Computed values

Calculations on Sc3Ga2N5 [C2/m] (on the lattice of Sc3In2N5) with DFT-HSE06 yield a theoretical Eg of 2.23 eV.